DFT results

With r2SCAN+rVV10 on r2SCAN geometries, we obtain for one impact of a neutral 6.8 eV Xe atom on bare Pt(111) (incident at 30° from the normal, on a line that passes 1.00 Å from Pt at the top and 1.90 Å from Pt at the top, slab at 0 K, at the moment of the greatest force on the projectile) (remark: not checked against measurements; one trajectory, not a mean) a potential energy (relative to the slab at rest and the projectile far away) of 3.50 eV.
With ωB97M-V//ωB97X-D3(BJ), we obtain for the gas-phase dissociative electron attachment e⁻ + AlCl2(OtBu) → AlCl2⁻ + OtBu (remark: not checked against measurements) a thermochemical threshold energy at 0 K of 2.56 eV.
Calculations on an In atom (neighbours O at 2.06, 2.10, 2.18, 2.22 and 2.26 Å; nearest metal Zn at 3.11 Å; 4.61 Å from the defect) at an O vacancy (charge +1; the missing O was bonded to 3 In and 1 Zn; nearest metals Zn at 1.8 Å, In at 2.0 Å, In at 2.3 Å, In at 2.5 Å and Ga at 3.6 Å) in amorphous-phase InGaZnO4 with LAK on r2SCAN geometries (remark: a learned potential made the glass; this form is never the stable one in HSE06) yield a net s spin on the atom (in its PAW sphere) of 0.005 electrons, a net p spin on the atom (in its PAW sphere) of 0.003 electrons and a net d spin on the atom (in its PAW sphere) of 0.000 electrons.
Calculations on the gas-phase reaction InH2(hmds) → InH + SiMe3(NHSiMe3) (hmds: bis(trimethylsilyl)amido) with PBE0-D3(BJ) yield a magnitude of the transition state's imaginary frequency of 1293 cm-1, a In-H distance in the transition state (breaking bond) of 1.744 Å, a In-N distance in the transition state (breaking bond) of 2.319 Å and a N-H distance in the transition state (forming bond) of 1.647 Å.
With r2SCAN+rVV10//rev-vdW-DF2, we obtain for the reaction Ir(acac)3(g) + 3/2 Si2H6(g) → Ir(s) + 3 SiH3OC(CH3)(CHC(CH3)(O))(g) (acac: acetylacetonate) (remark: this method missed its lab check, putting depositions too far uphill) an electronic reaction energy of -2.01 eV, a reaction free energy with each gas at 1 bar (200 °C) of -2.60 eV, a reaction free energy with each gas at 1 bar (300 °C) of -2.72 eV and a reaction free energy with each gas at 1 bar (400 °C) of -2.84 eV.
Calculations on gaseous Zr(MeCp)2 (name: bis(methylcyclopentadienyl)zirconium) with ωB97M-V//ωB97X-D3(BJ) yield a change in the cation's energy on relaxing from the neutral's geometry of -0.13 eV and a change in the anion's energy on relaxing from the neutral's geometry of -0.03 eV.
With HSE06, we obtain for Se-substitutional P in freestanding ML 1T-ZrSe2 (remark: such sites, shapes and spins missed their lab check) a net spin moment (charge -1) of 0.0 μB, a distance from the P atom to its nearest neighbour, Zr (charge -1) of 2.52 Å and a Bader charge of the P atom (charge -1) of -1.25 e.
Calculations on a cadmium dopant on an aluminum site (Cd_{Al}) in L12 Al3Sc with r²SCAN (remark: not checked against measurements) yield a lowest principal value of the elastic dipole (positive if it expands the crystal) of 2.6 eV, a middle principal value of the elastic dipole (positive if it expands the crystal) of 3.7 eV and a highest principal value of the elastic dipole (positive if it expands the crystal) of 3.7 eV.